First-principles data

1. GaScN<sub>2</sub> in #33, at the lattice parameters of ScAlN<sub>2</sub>: rev-vdW-DF2 theoretical minimum direct band gap 3.165 eV